Relaxed structures from a DFT study of interstitial Ga near the interface of amorphous Al2O3 on amorphous InGaZn4O7

They can include metastable forms and reference structures, such as a clean host or a free molecule. Learned potentials proposed many of the starting structures, and made any amorphous part.

A periodic cell (Al52Ga12In11O155Zn44, charge +1), relaxed in r2SCAN:
274
Lattice="11 0 0 0 11 0 0 0 25.5228" pbc="T T T"
Al 3.623 1.361 0.032
Zn 3.536 4.38 0.056
O 5.499 3.895 0.179
O 8.573 7.748 0.174
Zn 0.563 1.349 0.25
Al 10.692 4.574 0.346
Zn 5.097 8.639 0.399
Ga 6.646 0.497 0.522
Zn 2.221 7.021 0.458
Zn 10.517 7.896 0.47
O 7.011 9.727 0.576
In 7.58 5.811 0.692
O 3.217 8.878 0.806
Zn 8.613 2.305 1.442
O 2.985 5.596 1.434
O 6.013 7.192 1.429
O 3.927 1.889 1.688
O 10.418 1.559 1.846
O 6.861 1.369 2.125
O 7.754 3.982 2.076
O 10.855 4.466 2.136
O 0.886 7.599 2.096
In 7.751 8.451 2.128
In 5.69 3.198 2.288
Zn 4.462 6.513 2.387
Zn 1.353 5.68 2.601
O 8.695 6.593 2.56
Zn 2.373 8.919 2.667
Zn 10.73 10.893 2.823
O 9.544 9.36 2.956
O 1.674 10.699 2.991
Ga 3.045 0.963 3.053
Zn 0.332 2.777 3.182
O 4.864 4.879 3.334
Zn 10.494 7.689 3.546
O 3.797 7.903 3.625
In 8.943 4.82 3.654
O 6.949 9.584 3.652
O 2.161 2.441 3.81
O 4.4 10.986 3.809
Zn 6.31 0.62 3.856
O 5.478 2.511 4.391
O 1.952 5.464 4.458
Zn 5.264 8.954 4.452
Ga 8.644 10.016 4.607
O 10.2 3.368 4.714
In 3.425 3.843 4.687
O 10.279 0.167 4.801
Zn 5.731 5.761 4.844
O 0.931 8.38 4.847
O 9.963 6.301 5.039
Zn 2.609 7.299 5.087
O 7.561 5.026 5.281
Zn 0.986 10.316 5.305
O 7.665 0.438 5.357
O 6.35 7.395 5.574
Zn 4.31 0.549 5.684
In 0.38 4.823 5.762
O 8.927 8.634 5.79
Zn 9.436 1.581 5.918
Ga 8.123 6.866 5.923
O 4.65 4.667 6.106
O 2.459 0.265 6.175
In 6.455 3.247 6.184
O 5.047 9.769 6.21
In 10.752 7.937 6.609
O 1.85 3.59 6.664
O 3.272 7.729 6.839
Zn 6.645 10.798 6.914
O 5.412 1.465 7.038
Zn 1.539 1.664 7.023
O 8.212 2.481 7.139
Zn 5.376 8.162 7.256
O 0.59 6.165 7.439
O 0.779 9.533 7.404
Zn 2.871 9.614 7.382
O 10.725 1.5 7.59
O 8.753 6.894 7.736
Zn 4.686 5.119 7.989
O 6.254 4.038 8.217
Zn 2.363 6.802 8.231
O 6.765 9.596 8.418
Zn 9.715 2.879 8.542
Ga 1.978 3.849 8.526
O 5.599 6.758 8.54
Zn 4.245 1.19 8.561
Zn 0.058 10.848 8.621
Zn 7.004 2.346 8.779
O 2.588 2.141 8.906
Zn 7.302 5.626 8.858
Zn 10.243 5.731 8.944
O 3.862 10.308 8.922
O 3.123 5.13 9.143
In 8.362 8.502 9.177
O 8.795 4.477 9.347
O 0.398 4.021 9.414
O 9.531 10.148 9.681
O 5.693 1.392 9.924
O 2.339 7.742 9.852
O 8.564 2.047 10.065
Zn 5.699 10.223 10.056
O 10.405 7.167 10.242
O 1.171 10.968 10.236
O 7.522 7.071 10.434
Zn 5.522 7.282 10.395
In 2.845 9.615 10.681
Ga 8.56 0.375 10.805
In 2.144 1.699 10.966
Ga 1.049 7.281 11.045
Ga 8.421 3.687 11.103
Zn 3.449 5.124 11.2
O 4.76 8.847 11.241
O 6.596 3.907 11.34
O 7.189 10.334 11.32
Ga 5.419 2.468 11.372
Zn 0.388 4.407 11.379
Zn 10.795 10.008 11.402
O 3.727 3.206 11.6
O 3.459 0.319 11.828
Zn 8.967 6.941 11.755
O 9.591 4.949 11.855
O 4.917 6.141 11.937
O 1.682 5.787 12.037
O 1.18 8.82 12.047
O 0.726 2.659 12.125
O 9.761 0.422 12.186
O 9.383 8.637 12.671
Zn 6.448 5.304 12.751
O 8.43 2.638 12.867
Zn 4.719 7.847 12.959
Zn 7.734 9.581 13.007
O 5.633 1.595 13.1
Ga 10.179 1.989 13.113
Al 4.104 0.547 13.422
O 7.95 6.222 13.606
Zn 0.009 8.6 13.692
Zn 9.625 5.268 13.831
Zn 4.239 3.32 13.898
O 3.005 7.532 13.871
Al 1.959 6.096 13.982
Ga 7.071 2.42 14.073
Zn 1.559 2.685 14.123
O 6.295 8.307 14.117
O 2.682 4.456 14.234
O 0.184 6.679 14.213
O 3.209 1.701 14.312
O 10.542 3.657 14.294
O 6.099 4.053 14.322
O 4.2 9.995 14.339
O 0.225 1.22 14.378
O 7.186 10.616 14.598
O 1.249 9.633 14.847
Al 2.851 8.913 14.931
Al 7.532 7.302 14.959
Al 5.758 9.755 15.238
Al 0.378 0.012 15.553
O 7.772 1.893 15.724
Al 8.124 0.19 15.933
O 1.807 6.061 15.946
O 8.959 7.863 15.874
O 9.713 10.451 15.933
Al 10.647 3.722 16.025
Al 5.817 4.727 16.046
Al 0.073 6.66 16.049
Al 2.911 4.455 16.133
O 4.308 5.703 16.071
O 4.491 3.292 16.215
O 9.769 5.356 16.176
O 1.421 3.293 16.268
O 6.834 6.327 16.258
O 5.275 0.171 16.553
O 3.17 8.403 16.608
O 6.268 8.889 16.701
O 7.273 4.101 16.991
O 0.299 8.242 16.993
Al 9.698 9.004 16.95
O 0.895 0.561 17.07
Al 4.769 1.792 17.089
O 9.81 2.816 17.22
Al 8.362 5.427 17.375
Al 3.485 6.597 17.369
Al 7.903 2.501 17.49
Al 1.567 2.045 17.554
O 7.724 0.005 17.687
Al 6.383 7.489 17.814
Al 1.855 8.715 17.779
O 3.238 1.572 17.98
O 2.821 4.803 18.022
Al 6.052 10.263 17.959
O 6.13 2.269 18.187
Ga 0.789 5.571 18.254
O 4.952 6.613 18.461
O 7.733 6.615 18.57
O 2.287 7.207 18.616
O 9.491 9.455 18.663
O 2.196 10.039 18.843
O 1.041 3.004 18.966
O 9.148 4.604 18.979
O 8.702 1.912 19.095
Al 10.107 3.065 19.075
O 6.02 8.842 19.09
Al 8.915 0.148 19.224
O 5.067 0.117 19.344
Al 3.314 0.343 19.254
Al 5.828 3.06 19.705
Al 2.635 4.143 19.715
O 6.47 4.68 20.019
O 4.037 3.067 20.14
O 1.129 5.381 20.128
Al 8.206 5.633 20.097
Al 5.221 5.926 20.075
Al 9.998 8.52 20.056
O 10.659 0.301 20.248
O 0.73 8.45 20.192
O 9.39 6.977 20.436
Al 2.068 7.112 20.407
Al 1.149 10.198 20.436
O 3.591 5.562 20.628
Al 5.09 8.636 20.576
O 7.766 10.789 20.555
O 2.443 0.432 20.793
Al 6.118 0.31 20.856
O 10.438 3.071 20.927
O 3.354 8.337 20.985
O 6.014 2.046 21.145
O 5.881 7.14 21.187
Al 0.484 4.377 21.436
O 9.516 9.183 21.633
Al 10.721 1.468 21.661
O 5.332 9.96 21.68
Al 4.416 2.583 21.869
O 2.144 3.825 21.91
O 8.384 5.546 21.985
O 1.871 6.679 22.156
Al 9.053 7.296 22.173
Al 8.415 10.482 22.236
O 0.934 10.116 22.376
O 9.235 1.131 22.531
Al 3.297 5.331 22.51
Al 2.356 0.338 22.59
O 4.006 1.121 22.748
O 4.729 4.071 22.808
Al 3.028 8.07 22.801
O 1.083 1.674 22.876
O 6.853 0.307 23.018
O 10.766 4.828 22.979
O 7.658 7.929 23.006
Al 6.01 7.2 23.093
O 4.246 6.8 23.157
O 10.466 7.498 23.258
O 7.539 3.374 23.404
Al 8.915 4.604 23.352
Al 10.63 9.313 23.397
Al 5.096 10.545 23.404
O 3.269 9.839 23.484
Al 7.906 1.657 23.57
Al 1.649 3.266 23.744
Al 0.843 6.367 23.68
O 8.981 9.943 23.899
Al 6.037 4.213 24.029
O 2.271 5.056 24.04
O 5.763 8.843 24.101
O 6.582 5.861 24.203
O 1.982 7.85 24.262
Al 7.717 8.882 24.562
O 3.056 2.737 24.694
Al 2.131 9.576 25.027
O 5.049 0.408 25.09
O 0.426 3.161 25.104
O 9.077 4.726 25.134
O 0.312 9.514 25.102
O 8.021 1.476 25.293
O 2.168 0.346 25.436
O 0.355 6.143 25.432

A periodic cell (Al52Ga12In11O155Zn44, charge +3), relaxed in r2SCAN:
274
Lattice="11 0 0 0 11 0 0 0 25.5228" pbc="T T T"
O 2.214 0.337 -0.001
Al 3.661 1.36 0.067
Zn 3.608 4.364 0.06
O 5.567 3.897 0.206
O 8.619 7.748 0.206
Zn 0.612 1.359 0.259
Al 10.731 4.581 0.361
Zn 2.265 7.001 0.419
Zn 10.568 7.88 0.417
Zn 5.133 8.641 0.432
Ga 6.682 0.497 0.534
O 7.035 9.724 0.61
In 7.634 5.816 0.701
O 3.244 8.853 0.799
Zn 8.647 2.317 1.432
O 3.026 5.587 1.413
O 6.062 7.191 1.451
O 3.965 1.91 1.714
O 10.447 1.568 1.846
O 6.903 1.374 2.137
O 7.791 3.991 2.077
O 0.912 7.592 2.062
O 10.88 4.479 2.15
In 7.779 8.449 2.155
In 5.732 3.193 2.296
Zn 4.497 6.505 2.368
Zn 1.392 5.683 2.575
O 8.749 6.603 2.591
Zn 2.387 8.905 2.641
Zn 10.716 10.9 2.795
Ga 3.07 0.961 3.049
O 9.565 9.358 2.987
O 1.685 10.69 3.026
Zn 0.345 2.785 3.185
O 4.894 4.872 3.326
Zn 10.508 7.661 3.484
O 3.823 7.896 3.604
In 8.955 4.817 3.662
O 6.979 9.579 3.684
Zn 6.352 0.595 3.84
O 2.169 2.429 3.816
O 4.429 10.968 3.788
O 5.465 2.484 4.412
O 1.958 5.467 4.444
Zn 5.26 8.976 4.429
In 3.438 3.851 4.644
Ga 8.681 10.013 4.633
O 10.204 3.375 4.724
O 10.308 0.173 4.8
Zn 5.75 5.775 4.826
O 0.977 8.397 4.788
O 9.962 6.34 5.06
Zn 2.643 7.285 5.053
Zn 1.09 10.362 5.124
O 7.569 5.02 5.287
O 7.69 0.44 5.368
Zn 4.363 0.613 5.644
O 6.372 7.402 5.566
In 0.376 4.857 5.748
Zn 9.431 1.593 5.891
Ga 8.143 6.875 5.926
O 8.933 8.664 5.877
O 2.491 0.31 6.112
O 4.65 4.675 6.075
In 6.452 3.264 6.171
O 5.022 9.775 6.206
In 10.817 8.004 6.527
O 1.814 3.611 6.651
O 3.282 7.711 6.815
Zn 1.516 1.678 6.94
Zn 6.654 10.77 6.894
O 5.446 1.461 7.064
O 8.198 2.476 7.151
Zn 5.381 8.14 7.216
Zn 2.94 9.641 7.248
O 0.534 6.211 7.449
O 0.867 9.508 7.435
O 10.719 1.507 7.57
O 8.647 6.832 7.767
Zn 4.638 5.123 7.94
O 6.19 4.013 8.229
Zn 2.309 6.872 8.206
O 6.789 9.585 8.414
Zn 4.209 1.22 8.534
Zn 9.685 2.869 8.507
Ga 1.931 3.857 8.497
O 5.553 6.751 8.53
Zn 0.053 10.84 8.527
Zn 6.944 2.286 8.72
Zn 7.238 5.619 8.778
O 3.863 10.321 8.848
O 2.547 2.154 8.879
Zn 10.155 5.763 8.876
O 3.053 5.182 9.074
In 8.344 8.443 9.194
O 8.74 4.464 9.292
O 0.352 4.027 9.403
O 9.54 10.128 9.665
O 5.67 1.377 9.926
O 2.181 7.784 9.86
Zn 5.666 10.215 9.982
O 8.568 2.023 10.114
O 1.159 0.014 10.197
O 10.189 7.142 10.3
Zn 5.485 7.265 10.38
O 7.449 7.061 10.487
In 2.837 9.636 10.551
Ga 8.509 0.313 10.731
In 2.11 1.748 10.949
Ga 8.322 3.716 10.977
Zn 3.405 5.159 11.046
Ga 0.866 7.301 10.995
O 4.709 8.849 11.162
Ga 5.311 2.473 11.341
Zn 0.256 4.386 11.321
Zn 10.85 10.101 11.28
O 7.162 10.271 11.271
O 3.622 3.249 11.45
O 6.538 3.86 11.373
O 3.445 0.321 11.696
O 9.483 4.876 11.853
O 1.578 5.784 11.945
O 4.79 6.156 11.931
Zn 8.787 6.861 11.883
O 0.522 2.585 12.142
O 0.843 8.745 12.105
O 9.613 0.212 12.267
Zn 6.226 5.227 12.763
Zn 4.713 7.935 12.914
Ga 10.044 1.795 13.048
Zn 7.545 9.708 13.032
O 5.499 1.648 13.103
O 8.423 2.71 13.088
Al 3.952 0.636 13.324
O 8.889 8.296 13.39
O 7.791 5.999 13.628
Al 2.006 6.221 13.69
O 2.976 7.683 13.749
Zn 9.133 4.673 13.784
Zn 10.782 8.55 13.771
O 2.87 1.839 13.916
Zn 1.45 3.137 13.885
Zn 4.154 3.309 14.087
O 6.209 8.409 14.093
Ga 6.945 2.315 14.162
O 2.628 4.683 14.344
O 4.106 10.16 14.282
O 6.025 4.024 14.38
O 10.685 4.025 14.519
O 0.52 6.823 14.466
O 1.075 9.84 14.646
O 7.044 10.759 14.628
O 10.668 1.46 14.749
Al 7.646 7.449 14.699
Al 2.695 9.098 14.783
Al 5.61 9.826 15.28
Al 0.182 10.998 15.599
O 7.716 1.902 15.811
Al 10.721 2.92 15.849
O 9.568 10.281 15.95
Al 8.013 0.165 16.033
Al 5.868 4.899 16.019
O 4.33 3.137 16.096
O 6.75 6.516 16.096
O 8.919 7.598 16.07
O 1.498 3.071 16.221
O 4.228 5.624 16.218
Al 0.321 6.654 16.181
Al 2.87 4.331 16.274
O 3.078 8.726 16.407
O 5.215 0.218 16.624
O 6.272 8.976 16.708
O 7.453 4.36 16.862
O 1.649 5.694 16.864
O 10.143 5.64 17.034
Al 8.352 5.949 17.003
Al 9.706 8.872 17.028
O 0.719 0.61 17.09
O 0.377 8.242 17.071
Al 4.758 1.841 17.178
O 9.738 2.873 17.255
Al 7.911 2.717 17.445
Al 1.606 1.972 17.609
Al 3.529 6.167 17.771
Al 6.348 7.542 17.809
Al 2.019 8.739 17.755
O 7.672 10.985 17.771
Al 6.01 10.285 18.002
O 3.237 1.573 18.093
O 6.149 2.499 18.116
O 3.187 4.455 18.25
Ga 0.365 4.967 18.318
O 5.13 6.447 18.516
O 7.783 6.646 18.526
O 2.587 7.343 18.68
O 9.465 9.439 18.679
O 0.841 3.103 18.772
O 2.241 10.101 18.838
O 8.562 1.942 19.126
O 5.874 8.835 19.077
Al 8.859 0.141 19.227
Al 3.397 0.345 19.337
Al 10.069 2.849 19.26
O 5.16 0.225 19.396
O 9.659 4.583 19.404
Al 6.013 3.039 19.771
Al 2.912 4.175 19.966
O 1.173 5.444 19.967
O 6.711 4.652 20.059
Al 8.379 5.635 20.064
Al 10.022 8.595 20.1
O 10.652 0.306 20.163
Al 5.451 5.89 20.155
O 0.758 8.506 20.194
O 4.247 3.009 20.274
O 9.398 7.06 20.441
Al 2.044 7.185 20.372
Al 1.169 10.255 20.368
Al 5.08 8.61 20.628
O 7.802 10.718 20.6
O 3.814 5.567 20.707
O 2.457 0.472 20.816
Al 6.19 0.294 20.94
O 10.63 2.845 21.01
O 3.355 8.371 21.035
O 6.236 2.036 21.219
O 5.968 7.174 21.235
Al 0.489 4.354 21.313
O 2.203 3.888 21.721
O 9.576 9.207 21.697
O 5.35 9.946 21.704
Al 10.861 1.266 21.795
Al 4.645 2.554 21.96
O 8.466 5.576 22.009
O 1.916 6.656 22.107
Al 9.081 7.306 22.195
O 0.827 10.342 22.342
Al 8.435 10.454 22.296
Al 3.38 5.341 22.515
Al 2.435 0.375 22.609
O 9.293 1.077 22.575
O 4.121 1.094 22.752
Al 3.066 8.054 22.808
O 4.814 4.065 22.87
O 10.844 4.796 22.914
O 6.888 0.289 23.043
O 1.224 1.715 22.964
O 7.7 7.964 23.042
Al 6.058 7.222 23.134
O 4.293 6.809 23.186
Al 9.004 4.598 23.341
O 10.517 7.505 23.256
O 7.614 3.382 23.417
Al 10.642 9.338 23.399
Al 5.131 10.532 23.435
O 3.242 9.863 23.48
Al 7.959 1.656 23.572
Al 0.879 6.342 23.628
Al 1.687 3.28 23.784
O 2.319 5.022 23.983
O 9.012 9.945 23.963
Al 6.129 4.229 24.072
O 5.779 8.851 24.129
O 6.629 5.887 24.239
O 2.007 7.841 24.235
Al 7.757 8.885 24.61
O 3.113 2.731 24.707
Al 2.164 9.58 25.038
O 5.075 0.393 25.121
O 0.473 3.174 25.136
O 9.134 4.74 25.127
O 0.359 9.523 25.083
O 8.042 1.482 25.299
O 0.418 6.123 25.397

A periodic cell (Al52Ga12In11O155Zn44, net moment 1 μB), relaxed in r2SCAN:
274
Lattice="11 0 0 0 11 0 0 0 25.5228" pbc="T T T"
Al 3.633 1.352 0.06
Zn 3.575 4.398 0.074
Zn 0.571 1.354 0.244
O 5.534 3.917 0.168
O 8.561 7.735 0.163
Al 10.68 4.583 0.339
Zn 2.208 6.995 0.429
Zn 5.088 8.628 0.398
Ga 6.65 0.49 0.519
Zn 10.503 7.893 0.478
O 7.001 9.716 0.582
In 7.56 5.787 0.687
O 3.206 8.856 0.797
Zn 8.62 2.295 1.446
O 2.988 5.603 1.443
O 6.007 7.184 1.419
O 3.961 1.877 1.707
O 10.423 1.548 1.835
O 6.875 1.358 2.122
O 7.751 3.97 2.072
O 10.852 4.47 2.126
O 0.88 7.593 2.074
In 7.749 8.435 2.136
In 5.697 3.187 2.308
Zn 4.468 6.505 2.402
O 8.689 6.576 2.541
Zn 1.354 5.673 2.607
Zn 2.369 8.896 2.67
Zn 10.733 10.892 2.823
O 9.552 9.345 2.967
O 1.686 10.684 3.019
Ga 3.061 0.954 3.07
Zn 0.336 2.781 3.176
O 4.875 4.868 3.348
Zn 10.511 7.677 3.539
O 3.807 7.899 3.632
In 8.941 4.814 3.651
O 6.969 9.566 3.675
Zn 6.353 0.594 3.844
O 2.167 2.439 3.801
O 4.433 10.962 3.79
O 5.474 2.475 4.422
O 1.938 5.471 4.469
Zn 5.251 8.979 4.454
Ga 8.676 10.004 4.629
O 10.199 3.364 4.711
In 3.412 3.855 4.709
O 10.306 0.158 4.804
O 0.971 8.389 4.816
Zn 5.747 5.773 4.854
O 9.954 6.333 5.042
Zn 2.631 7.28 5.101
Zn 1.061 10.345 5.248
O 7.57 5.024 5.288
O 7.69 0.433 5.361
Zn 4.385 0.639 5.644
O 6.379 7.407 5.585
In 0.359 4.839 5.791
Zn 9.462 1.608 5.89
Ga 8.152 6.87 5.948
O 8.944 8.659 5.868
O 2.526 0.328 6.124
O 4.672 4.674 6.113
In 6.481 3.261 6.188
O 5.018 9.784 6.226
In 10.812 7.985 6.584
O 1.883 3.629 6.663
O 3.306 7.708 6.854
Zn 6.668 10.781 6.907
Zn 1.574 1.7 6.979
O 5.479 1.462 7.069
O 8.242 2.491 7.143
Zn 5.424 8.147 7.252
Zn 2.998 9.651 7.276
O 0.884 9.563 7.359
O 0.57 6.213 7.483
O 10.765 1.53 7.566
O 8.708 6.849 7.781
Zn 4.688 5.12 7.993
O 6.251 4.022 8.234
Zn 2.359 6.845 8.258
O 6.796 9.562 8.398
Zn 9.736 2.907 8.517
Ga 1.997 3.879 8.523
Zn 0.095 10.857 8.532
Zn 4.272 1.205 8.555
O 5.605 6.749 8.562
Zn 7.018 2.325 8.769
O 2.631 2.175 8.899
Zn 7.303 5.609 8.855
O 3.906 10.31 8.902
Zn 10.221 5.76 8.976
O 3.127 5.168 9.165
In 8.383 8.476 9.206
O 0.415 4.04 9.415
O 8.799 4.467 9.376
O 9.602 10.137 9.646
O 5.721 1.36 9.941
O 2.221 7.766 9.898
Zn 5.708 10.192 10.009
O 8.613 2.018 10.056
O 1.244 10.996 10.159
O 10.283 7.169 10.373
Zn 5.526 7.257 10.415
O 7.505 7.079 10.488
In 2.874 9.606 10.622
Ga 8.592 0.338 10.741
In 2.195 1.725 10.948
Ga 8.438 3.648 11.109
Ga 0.965 7.269 11.11
Zn 3.427 5.13 11.212
O 4.753 8.832 11.232
O 7.256 10.231 11.223
O 6.611 3.869 11.319
Zn 10.935 10.163 11.314
Ga 5.428 2.447 11.379
Zn 0.412 4.345 11.381
O 3.737 3.203 11.596
O 3.44 0.283 11.811
O 9.627 4.869 11.876
Zn 8.865 6.874 11.855
O 4.904 6.127 11.96
O 0.679 2.556 12.101
O 1.651 5.776 12.059
O 0.979 8.808 12.109
O 9.687 0.261 12.238
Zn 6.411 5.23 12.739
O 8.404 2.525 12.851
Zn 4.728 7.84 12.978
Zn 7.68 9.745 13
O 5.617 1.549 13.092
Ga 10.142 1.9 13.115
Al 4.079 0.531 13.404
O 8.986 8.359 13.42
O 7.959 6.044 13.578
Zn 9.731 5.235 13.83
Zn 10.895 8.585 13.752
Zn 4.223 3.296 13.941
O 2.986 7.54 13.854
Al 1.967 6.096 14.023
Ga 7.068 2.344 14.098
Zn 1.508 2.653 14.115
O 6.299 8.388 14.068
O 2.647 4.446 14.24
O 3.151 1.685 14.252
O 10.535 3.572 14.292
O 6.113 3.993 14.289
O 0.218 6.666 14.298
O 4.192 10.007 14.34
O 0.151 1.166 14.416
O 7.155 10.728 14.626
Al 7.738 7.452 14.669
O 1.237 9.644 14.795
Al 2.835 8.926 14.914
Al 5.754 9.777 15.24
Al 0.335 10.945 15.576
O 7.832 1.933 15.775
O 9.654 10.337 15.935
Al 8.113 0.209 16.003
Al 10.674 3.645 16.024
Al 5.856 4.794 15.956
O 4.325 5.702 15.99
O 6.829 6.446 16.001
O 4.515 3.263 16.118
Al 2.936 4.421 16.138
O 1.843 6.039 16.064
O 8.992 7.602 16.129
O 9.932 5.286 16.195
Al 0.168 6.656 16.178
O 1.436 3.256 16.26
O 5.289 0.197 16.562
O 3.212 8.431 16.567
O 6.33 8.949 16.7
O 7.391 4.28 16.916
Al 8.308 5.843 16.895
O 0.395 8.334 16.953
Al 9.735 8.936 17.014
O 0.84 0.548 17.08
Al 4.802 1.825 17.073
O 9.856 2.849 17.306
Al 3.448 6.508 17.355
Al 1.585 2.009 17.533
Al 7.959 2.672 17.491
O 7.717 0.02 17.739
Al 6.365 7.532 17.784
Al 1.952 8.713 17.784
O 3.261 1.561 17.94
O 3.038 4.734 17.947
Al 6.054 10.293 17.974
O 6.158 2.399 18.134
O 4.991 6.588 18.392
O 7.752 6.574 18.458
O 2.402 7.247 18.63
O 9.476 9.467 18.676
Ga 10.751 5.943 18.786
O 2.238 10.065 18.841
O 1.105 2.959 18.958
O 8.689 1.953 19.124
O 5.977 8.854 19.078
Al 8.888 0.176 19.231
Al 10.198 2.962 19.172
O 5.096 0.18 19.348
Al 3.338 0.384 19.262
O 9.432 4.596 19.327
Al 2.558 4.16 19.517
Al 5.775 3.085 19.686
O 6.467 4.697 19.989
Al 5.183 5.929 20.022
O 3.982 3.096 20.107
O 1.074 5.331 20.105
Al 8.155 5.612 20.051
Al 10.018 8.584 20.072
O 10.657 0.261 20.231
O 0.746 8.448 20.2
O 9.376 7.013 20.37
Al 2.124 7.059 20.371
Al 1.181 10.194 20.403
O 3.546 5.583 20.59
Al 5.072 8.647 20.578
O 7.754 10.802 20.57
O 2.444 0.448 20.8
Al 6.117 0.353 20.894
O 10.576 2.913 20.994
O 3.345 8.353 21.001
O 5.965 2.09 21.133
O 5.861 7.134 21.15
Al 0.53 4.293 21.46
O 9.492 9.179 21.642
Al 10.791 1.328 21.746
O 5.319 9.975 21.674
Al 4.335 2.621 21.844
O 2.178 3.792 22.001
O 8.37 5.586 21.957
O 1.867 6.661 22.139
Al 9.037 7.309 22.148
Al 8.388 10.472 22.25
O 0.873 10.186 22.359
Al 3.285 5.328 22.508
Al 2.373 0.339 22.603
O 9.251 1.089 22.557
O 4.009 1.137 22.744
O 4.727 4.09 22.791
Al 3.015 8.062 22.792
O 10.753 4.838 22.947
O 6.837 0.335 22.991
O 1.124 1.643 22.975
O 7.636 7.95 22.976
O 4.24 6.805 23.144
Al 6 7.198 23.068
O 10.455 7.503 23.229
Al 8.911 4.63 23.323
O 7.551 3.383 23.367
Al 10.61 9.317 23.405
Al 5.084 10.556 23.402
O 3.243 9.85 23.476
Al 7.915 1.668 23.56
Al 0.827 6.364 23.656
Al 1.687 3.265 23.791
O 8.955 9.93 23.91
Al 6.043 4.216 24.002
O 2.281 5.079 24.07
O 5.75 8.849 24.094
O 6.588 5.866 24.167
O 1.961 7.86 24.24
Al 7.696 8.864 24.566
O 3.088 2.745 24.738
Al 2.121 9.574 25.037
O 5.05 0.402 25.087
O 0.435 3.176 25.113
O 9.07 4.729 25.109
O 0.302 9.52 25.095
O 8.008 1.484 25.282
O 0.335 6.151 25.408
O 2.181 0.337 25.482
